indium gallium zinc oxide (ZnInGaO4) (No. 160), Na_i defect, at the chemical-potential limit giving the lowest formation energy, Δμ(Na) = -1.35 eV (elemental reference); r2SCAN with HSE06 band edges (remark: a lower state may be missing; not checked against measurements); formation energy (charge +1, Fermi level at VBM) -1.05 eV; formation energy ΔEf with the Fermi level at the center of the bandgap 0.47 eV
monoclinic HfO2 (P21/c), interstitial Mg, in the growth that favours it most, with chemical potentials relative to the elements of -0.28 eV for Mg; r2SCAN with HSE06 band edges (remark: a lower state may be missing; not checked against measurements); formation energy (charge +2, Fermi level at VBM) -5.58 eV; formation energy ΔEf with the Fermi level at the center of the bandgap 0.11 eV
3R-molybdenum disulfide, Mg_Mo defect, each chemical potential set to the energy per atom of the pure element; DFT-HSE06 (remark: a hybrid suits this metal reservoir poorly; not checked against measurements); formation energy (charge 0, Fermi level at VBM) 3.93 eV; formation energy (charge -3, Fermi level at VBM) 6.11 eV
ZrO2 (Pca21), interstitial As, in the growth that favours it most, with chemical potentials relative to the elements of 0 eV for As; r2SCAN with HSE06 band edges (remark: a lower state may be missing; the guest may have taken a host atom's site; not checked against measurements); formation energy (charge -3, Fermi level at VBM) 17.84 eV
HfZrO4 (P21), Mg on Hf's site, an ordered alloy, in the growth that favours it most, with chemical potentials relative to the elements of -4.85 eV for Mg and -9.21 eV for Hf; r2SCAN with HSE06 band edges (remark: not checked against measurements); formation energy (charge +2, Fermi level at VBM) 2.32 eV; formation energy (charge +1, Fermi level at VBM) 2.87 eV; formation energy (charge 0, Fermi level at VBM) 3.02 eV; formation energy (charge -1, Fermi level at VBM) 4.41 eV; formation energy (charge -2, Fermi level at VBM) 5.55 eV; formation energy ΔEf with the Fermi level at the center of the bandgap -0.15 eV
α-germanium telluride (No. 160), K_Ge defect, dopant-favourable growth limit, (Δμ_K, Δμ_Ge) = (-2.15, 0) eV with respect to the elements; r2SCAN+rVV10 with HSE06 band edges (remark: not checked against measurements); formation energy (charge -1, Fermi level at VBM) 0.76 eV; formation energy ΔEf with the Fermi level at the center of the bandgap 0.40 eV
InAl7N8 (No. 8), Be_Al defect, at the 4b lattice site of an ordered alloy, with 4 nitrogen neighbours averaging 1.89 Å from the site, beryllium at a chemical potential of -1.89 eV and aluminum at -3.06 eV, taking the pure elements as zero; r2SCAN with HSE06 band edges (remark: not checked against measurements); formation energy (charge +1, Fermi level at VBM) 2.31 eV; formation energy (charge -1, Fermi level at VBM) 3.31 eV; formation energy ΔEf with the Fermi level at the center of the bandgap 1.04 eV
alpha-arsenic triselenide, Mo_As defect, Wyckoff site 4e with 3 Se neighbors at an average distance of 2.43 Å, under the growth conditions most favorable to the defect, Δμ_Mo = -1.8 eV and Δμ_As = 0 eV relative to the elemental phases; r2SCAN+rVV10 with HSE06 band edges (remark: a lower state may be missing; not checked against measurements); formation energy (charge +2, Fermi level at VBM) 1.82 eV; formation energy (charge +1, Fermi level at VBM) 2.01 eV; formation energy (charge 0, Fermi level at VBM) 2.63 eV; formation energy (charge -1, Fermi level at VBM) 4.18 eV; formation energy (charge -2, Fermi level at VBM) 6.13 eV; formation energy (charge -3, Fermi level at VBM) 8.43 eV
2H-molybdenum diselenide, Cu_i defect, at the chemical-potential limit giving the lowest formation energy, Δμ(Cu) = 0 eV (elemental reference); r2SCAN+rVV10 with HSE06 band edges (remark: a lower state may be missing; not checked against measurements); formation energy (charge +1, Fermi level at VBM) 0.46 eV; formation energy (charge -1, Fermi level at VBM) 3.36 eV; formation energy ΔEf with the Fermi level at the center of the bandgap 1.15 eV
alpha-quartz GeO2 (P3121), P on O's site, with the pure elements as reservoirs; DFT-HSE06 (remark: an unsure finite-size correction; not checked against measurements); formation energy (charge +5, Fermi level at VBM) -6.31 eV
GeSi3 (No. 115), Al_Ge defect, ordered alloy, at the chemical-potential limit that minimizes the defect formation energy, μ_Al = 0 eV and μ_Ge = 0 eV referenced to the elements; r2SCAN with HSE06 band edges (remark: not checked against measurements); formation energy (charge -1, Fermi level at VBM) 1.20 eV; formation energy ΔEf with the Fermi level at the center of the bandgap 0.73 eV
FeSi-type RuSi (P213), interstitial B, in the growth that favours it most, with chemical potentials relative to the elements of -0.06 eV for B; r2SCAN with HSE06 band edges (remark: an unsure finite-size correction; a lower state may be missing; not checked against measurements); formation energy (charge +3, Fermi level at VBM) 1.43 eV; formation energy ΔEf with the Fermi level at the center of the bandgap 2.54 eV
α-alumina, C_i defect, at the chemical-potential limit giving the lowest formation energy, Δμ(C) = 0 eV (elemental reference); r2SCAN with HSE06 band edges (remark: a lower state may be missing; an unsure finite-size correction; not checked against measurements); formation energy (charge +4, Fermi level at VBM) -6.43 eV; formation energy (charge +3, Fermi level at VBM) -2.19 eV
α-gallium oxide, Zn_Ga defect, dopant-favourable growth limit, (Δμ_Zn, Δμ_Ga) = (-2.65, -3.53) eV with respect to the elements; r2SCAN with HSE06 band edges + a polaron self-interaction correction (remark: not checked against measurements); formation energy (charge 0, Fermi level at VBM) 2.19 eV
cubic strontium titanate, As_O defect, dopant-favourable growth limit, (Δμ_As, Δμ_O) = (-0.14, -4.27) eV with respect to the elements; r2SCAN with HSE06 band edges (remark: an unsure finite-size correction; not checked against measurements); formation energy (charge +5, Fermi level at VBM) -6.94 eV
bixbyite In2O3 (Ia-3), B on O's site, with the pure elements as reservoirs; DFT-HSE06 (remark: not checked against measurements); formation energy (charge +4, Fermi level at VBM) -6.53 eV; formation energy (charge +3, Fermi level at VBM) -4.66 eV